Simulation summary

Crystal & Symmetry & Case & Method & V/N [Å3/atom] \\
\hline
Mo$_{5}$Ti & #164 & - & r2SCAN & 15.6 \\
Au$_{2}$PdLa & #160 & - & r2SCAN & 22.3 \\
WMo2S4Te2 & Cm & -1% uniaxial strain along [010] & PET-OMat-S+D3(BJ) (machine-learned potential) & 19.6 \\
CaCo2SiP & Fmm2 & - & OFR2 & 14.0 \\